Simulation summary

Crystal & Space group & Case & Functional & Remark & Formation energy [eV per atom] \\
\hline
ScNbP & Pnma & - & GGA-PBEsol & - & -1.14 \\
CaCu$_{2}$Al & R$\bar{3}$m & - & SOGGA & doubtful: it includes the strain energy of another functional's geometry & -0.19 \\
PbGe$_{3}$STe$_{2}$Se & Cm & - & PET-OMat-S (machine-learned potential) & - & -0.20 \\
Li$_{2}$HfCl$_{6}$ & R$\bar{3}$ & ultrathin sheet, 1 layer thick & r2SCAN+D3(BJ) & - & -2.13 \\